Simulation summary

| crystal | space group | theory | V/N [Å3/atom] |
|---|---|---|---|
| CuClI | P-1 | r2SCAN meta-GGA | 27.6 |